First-principles data

gaseous Mo(NH2NH)I3
functional: r2SCAN-D4//ωB97X-D3(BJ)
remark: the singlet is spin-contaminated, so the true gap may be twice this
energy of the singlet relative to the triplet: 37.3 kJ/mol

gaseous Mo(HCOO)Br3
functional: ωB97M-V//ωB97X-D3(BJ)
remark: the singlet is spin-contaminated, so the true gap may be twice this
energy of the singlet relative to the triplet: 35.5 kJ/mol

gaseous CuO(acac), acac: acetylacetonate
functional: PBE0-D3(BJ)//ωB97X-D3(BJ)
remark: the singlet is spin-contaminated, so the true gap may be twice this
energy of the singlet relative to the triplet: 19.9 kJ/mol

gaseous MoCl2I2
functional: PBE0-D3(BJ)//ωB97X-D3(BJ)
remark: the singlet is spin-contaminated, so the true gap may be twice this
energy of the singlet relative to the triplet: 34.0 kJ/mol